Simulation summary

orthorhombic Sr<sub>2</sub>Ag<sub>2</sub>O<sub>3</sub> (space group Pmmn, no. 59) by r2SCAN meta-GGA -> magnetic moment 0.00 μB/atom
monoclinic Al<sub>2</sub>WN<sub>4</sub> (space group P2<sub>1</sub>/c, no. 14) by r2SCAN meta-GGA -> density 5.32 g/cm³, decomposition energy (negative if stable) 125 meV/atom, energy of cohesion 5.91 eV atom⁻¹
cubic Ti<sub>7</sub>MnAl<sub>24</sub> (space group Pm-3m, no. 221) by PBEsol+DMFT at 600 K with a fixed double counting, paramagnetic -> paramagnetic DMFT band gap 0.0 eV, equal-time local moment from DMFT 3.07 μ_B, long-lived local magnetic moment (DMFT) 2.78 μ_B
triclinic La<sub>2</sub>PdIrO<sub>6</sub> (space group P-1, no. 2) by r2SCAN meta-GGA -> magnetic moment 0.00 μB/atom
monoclinic MnFeSi<sub>5</sub> (space group P2<sub>1</sub>/m, no. 11) by r2SCAN meta-GGA -> E<sub>f</sub> -0.14 eV atom⁻¹
tetragonal Sc<sub>2</sub>MoO<sub>5</sub> (space group P4<sub>2</sub>/m, no. 84) by r2SCAN meta-GGA -> density 4.77 g/cm³, decomposition energy (negative if stable) 83 meV/atom, energy of cohesion 6.60 eV atom⁻¹
Er2Fe14Co3 (space group R-3m), transition: Curie by r2SCAN meta-GGA -> energy of the disordered local moment (DLM) state above the ordered state 309 meV per spin, local magnetic moment ratio m<sub>disordered</sub>/m<sub>ordered</sub> 92 %, pressure difference Δp (magnetically disordered minus ordered) -1.3 GPa
BaTiAs2 (space group P4/nmm), compare: mixture by BEEF-vdW -> energy of formation ΔE<sub>f</sub> at the BEEF-vdW level -1.003 eV atom⁻¹, formation energy uncertainty from the BEEF-vdW ensemble 0.159 eV atom⁻¹, ensemble spread of the energy of decomposition into competing phases 39 meV/atom, proportion of ensemble members predicting it to be more stable than the competing-phase mixture 50 %
Sr2MnO3 (space group Pmn21) by r2SCAN meta-GGA -> maximum local magnetic moment 3.83 μ_B, saturation magnetisation μ_0M_s 0.00 T, ferromagnetic stabilization energy relative to the lowest competing magnetic order -136 meV per magnetic atom
tetragonal PtTi<sub>2</sub>O<sub>6</sub> (space group P4<sub>2</sub>/mnm, no. 136) by r2SCAN meta-GGA -> density 6.73 g/cm³, decomposition energy (negative if stable) 25 meV/atom, energy of cohesion 5.97 eV atom⁻¹
tetragonal Cu<sub>5</sub>InTe<sub>4</sub> (space group P-42m, no. 111) by r2SCAN+rVV10 -> E<sub>f</sub> 0.00 eV atom⁻¹
monoclinic Zr<sub>4</sub>PtSi<sub>4</sub>(11-2) surface (space group C2/m, no. 12) by r2SCAN meta-GGA -> electron work function 4.45 eV
LaO(O2) (space group Cmcm) by r2SCAN meta-GGA -> net moment per magnetic atom from an unconstrained noncollinear calculation 0.00 μ_B
orthorhombic Cu<sub>2</sub>TiO<sub>4</sub> (space group Imma, no. 74) by r2SCAN+U -> maximum local magnetic moment 0.81 μ_B, saturation magnetisation μ_0M_s 0.32 T, absolute value of the spin polarization at E<sub>F</sub> 100 %, ferromagnetic stabilization energy relative to the lowest competing magnetic order 15 meV per magnetic atom
Cr3Fe3BP2 (space group P-62m) by r2SCAN meta-GGA -> rigidity modulus 125 GPa, E 303 GPa
brownmillerite Sr<sub>2</sub>Fe<sub>2</sub>O<sub>5</sub> (space group Ima2, no. 46) by derived from the RPA on the spins' coupling (on r2SCAN+U's orbitals) -> RPA stabilization energy of the lowest antiferro- or ferrimagnetic order over FM 215 meV per magnetic atom
hexagonal LaF (space group P6<sub>3</sub>/mmc, no. 194) by r2SCAN meta-GGA -> E<sub>f</sub> -2.67 eV atom⁻¹
monoclinic Nb<sub>6</sub>Ga<sub>4</sub>H (space group Pm, no. 6) by r2SCAN meta-GGA -> magnetic moment 0.00 μB/atom
orthorhombic BaCaPd<sub>2</sub>O<sub>5</sub> (space group Cmcm, no. 63) by r2SCAN meta-GGA -> magnetic moment 0.00 μB/atom
orthorhombic B<sub>2</sub>CO (space group Pmn2<sub>1</sub>, no. 31) by r2SCAN meta-GGA -> rigidity modulus 166 GPa, E 387 GPa
rhombohedral ZrFe<sub>2</sub>Cu (space group R3m, no. 160) by r2SCAN meta-GGA -> average volume per atom 14.1 A^3/atom
hexagonal Al<sub>3</sub>B (space group P-6m2, no. 187) by r2SCAN meta-GGA -> E<sub>f</sub> 0.00 eV atom⁻¹
monoclinic HfO2 (space group P21/c), (11-1) surface by r2SCAN meta-GGA -> E<sub>surf</sub> 1.26 J/m²
SrCa3Pb2Sn2Po6Te2 (space group Fmmm) by r2SCAN meta-GGA -> average volume per atom 35.6 A^3/atom
monoclinic BiNb<sub>2</sub>O<sub>7</sub> (space group Cc, no. 9) by r2SCAN+rVV10 -> E<sub>f</sub> -2.39 eV atom⁻¹
monoclinic Yb<sub>2</sub>MoN<sub>4</sub> (space group P2<sub>1</sub>/c, no. 14) by r2SCAN meta-GGA -> density 8.75 g/cm³, decomposition energy (negative if stable) 21 meV/atom, energy of cohesion 5.22 eV atom⁻¹
rhombohedral Si<sub>2</sub>Te<sub>3</sub> (space group R-3, no. 148) by HSE06 hybrid DFT -> calculated E<sub>g</sub> 1.83 eV [experimental value: Si2Te3 (hexagonal, P-31c): band gap = 1.89 eV]
BaSrRuNbO6 (space group P63/mmc), (11-20) surface by r2SCAN meta-GGA -> valence band maximum below the vacuum level 4.27 eV
LuMnO2(BO3) (space group P-1) by r2SCAN+U -> average volume per atom 10.5 A^3/atom
triclinic Mg<sub>4</sub>Co<sub>8</sub>Si<sub>16</sub>O<sub>39</sub>(CN)F<sub>9</sub> (space group P1, no. 1) by r2SCAN+U+rVV10 -> density 2.83 g/cm³
monoclinic FeScGaAlN<sub>4</sub> (space group Cm, no. 8) by r2SCAN meta-GGA -> maximum local magnetic moment 3.27 μ_B, saturation magnetisation μ_0M_s 0.00 T, absolute value of the spin polarization at E<sub>F</sub> 0.00 %
triclinic V<sub>2</sub>W<sub>2</sub>Cl<sub>9</sub> (space group P1, no. 1) by r2SCAN meta-GGA -> average volume per atom 26.1 A^3/atom